formula; space group; theory; result
WMo2MnB4; Amm2; r2SCAN; "small-sphere absorption in water over the 400–700 nm range 13 μm²/μm³; small-sphere absorption in water over the 700–1350 nm range 4.3 μm²/μm³"
NaTiVCl6; C2/c; r2SCAN+U shifted to the HSE06 gap; "n(0) 1.83; ion-clamped dielectric constant 3.34; index of refraction at 589 nm 1.97; Δn(λ → ∞) 0.100; refractive-index anisotropy at 589 nm 0.286; threshold energy for direct absorption of 1 per micrometer 2.31 eV"
BaCo2Ga2; Fddd; r2SCAN; "average Bader charge of Ba 1.25 e; average Bader charge of Co -0.37 e; average Bader charge of Ga -0.25 e"
HfBe; Cmcm; r2SCAN; "average Bader volume of Hf 17.4 Å^3; average Bader volume of Be 11.0 Å^3"